Relaxed structures from a DFT study of a free-standing 0.44 nm thick (10-10) film of Pd2Al3 (P-3m1); 4 atomic layers, both faces Al-terminated

They can include metastable forms, forms that only their symmetry keeps from distorting, and reference structures, such as a clean host or a free molecule. Many lattices were held, and may come from another functional.

A film (4 Al and 2 Pd atoms), relaxed in PBEsol:
6
Lattice="4.2184 0 0 0 5.1589 0 0 0 18.7" pbc="T T F"
Al 2.109 0.171 7.585
Pd 0 0.756 8.67
Al 0 3.294 8.79
Al 2.109 1.865 9.91
Pd 2.109 4.403 10.03
Al 0 4.988 11.115

A film (4 Al and 2 Pd atoms), relaxed in r2SCAN:
6
Lattice="4.2184 0 0 0 5.1589 0 0 0 18.7" pbc="T T F"
Al 2.109 0.178 7.604
Pd 0 0.755 8.652
Al 0 3.294 8.798
Al 2.109 1.865 9.902
Pd 2.109 4.404 10.048
Al 0 4.981 11.096
